Computed values

Formula; Space group; Functional; Remark; Result
Al5In2Sb7; R3m; MGGAC; -; reciprocal of the direction-averaged inverse hole effective mass 0.291 m0
GaAl3Cd4As4O4; P1; r2SCAN+D3(BJ)-ATM; -; reciprocal of the direction-averaged inverse hole effective mass 0.597 m0
GaAlO2Cl2; Pmm2; r2SCAN+D3(BJ); doubtful; reciprocal of the direction-averaged inverse hole effective mass 1.954 m0
GaAlSc2N4; R3m; PBEsol; -; "reciprocal of the direction-averaged inverse hole effective mass 0.660 m0; G_Hill 142.9 GPa; Hill Young's modulus EH 353.8 GPa; C11 449.7 GPa; C12 129.3 GPa"
GaNaSiO4; I-4; MS1; doubtful; reciprocal of the direction-averaged inverse hole effective mass 3.125 m0
Li2RbCsTe2; P4mm; optB88-vdW; -; reciprocal of the direction-averaged inverse hole effective mass 0.764 m0
BiScOS2; Ima2; rev-vdW-DF2; -; reciprocal of the direction-averaged inverse hole effective mass 1.479 m0
SrAg2O2; C2/c; r²SCAN; doubtful; "reciprocal of the direction-averaged inverse hole effective mass 0.581 m0; maximum zone-centre vibrational frequency of the computational cell 537.8 cm^-1"
Mo2WS5Te; Cm; SCAN+rVV10; -; reciprocal of the direction-averaged inverse hole effective mass 0.898 m0
Cd3SSeTe; Imm2; LDA; -; reciprocal of the direction-averaged inverse hole effective mass 0.131 m0
Al6ZnSiN8; P-42m; PBEsol; doubtful; reciprocal of the direction-averaged inverse hole effective mass 1.088 m0
ZnHgPb2S4; P3m1; GLLB-SC; -; reciprocal of the direction-averaged inverse hole effective mass 0.417 m0
SrCsP; P4/nmm; SCAN; -; reciprocal of the direction-averaged inverse hole effective mass 1.068 m0
Na2SbO3F; I4mm; r²SCAN; -; reciprocal of the direction-averaged inverse hole effective mass 1.336 m0
Sn2SrCs2SeS3; Cm; PBEsol; doubtful; reciprocal of the direction-averaged inverse hole effective mass 0.614 m0
BiYO2S; P3m1; r²SCAN; -; reciprocal of the direction-averaged inverse hole effective mass 0.661 m0
Mg2CdZnO4; P4mm; r²SCAN; -; reciprocal of the direction-averaged inverse hole effective mass 0.681 m0
Lu4S4TeSe; C2/m; PBEsol; doubtful; reciprocal of the direction-averaged inverse hole effective mass 0.324 m0
Al2PbSi2O8; P-3; LDA; doubtful; reciprocal of the direction-averaged inverse hole effective mass 3.509 m0
BiScO4; Cmmm; r²SCAN; -; "reciprocal of the direction-averaged inverse hole effective mass 1.659 m0; G_Hill 78.06 GPa; Hill Young's modulus EH 202.2 GPa; Voigt-Reuss-Hill Poisson ratio ν_VRH 0.295; longitudinal wave speed cL in a polycrystal 6.296 km/s"
CrLi2OCl5; Cm; vdW-DF-cx; doubtful; reciprocal of the direction-averaged inverse hole effective mass 8.925 m0
AcRbS2; P63/mmc; PBEsol; -; "reciprocal of the direction-averaged inverse hole effective mass 2.384 m0; G_Hill 19.79 GPa; Hill Young's modulus EH 50.26 GPa; C11 72.17 GPa; C12 26.45 GPa"
Pb5S2Se2Te; R3m; r2SCAN+rVV10; doubtful; reciprocal of the direction-averaged inverse hole effective mass 0.135 m0
BiLi3S4; I-42m; mBEEF; -; reciprocal of the direction-averaged inverse hole effective mass 0.753 m0
TiAg2Cs2Se4; C222; rMS-RPBEl; -; reciprocal of the direction-averaged inverse hole effective mass 0.726 m0
Ga4Se7S; P1; GLLB-SC; doubtful; reciprocal of the direction-averaged inverse hole effective mass 1.667 m0
Ga4CdP4S; R3m; LDA; -; reciprocal of the direction-averaged inverse hole effective mass 0.199 m0
PbTlBr3; R3c; PBEsol; -; "reciprocal of the direction-averaged inverse hole effective mass 0.422 m0; G_Hill 4.28 GPa; Hill Young's modulus EH 12.03 GPa; C11 29.52 GPa; C12 21.90 GPa; C13 18.84 GPa"
Rb2CdZnP2; P-6m2; r²SCAN; -; reciprocal of the direction-averaged inverse hole effective mass 0.176 m0
Ac2ZnO4; I4/mmm; N12; -; "reciprocal of the direction-averaged inverse hole effective mass 0.738 m0; G_Hill 67.17 GPa; Hill Young's modulus EH 174.6 GPa; C11 244.5 GPa; C12 88.38 GPa"
barium thioaluminate (BaAl2S4); Cccm; r2SCAN+D4; -; reciprocal of the direction-averaged inverse hole effective mass 0.874 m0
Ta2SbAsO10; P-4; rMS-RPBEl; doubtful; reciprocal of the direction-averaged inverse hole effective mass 3.100 m0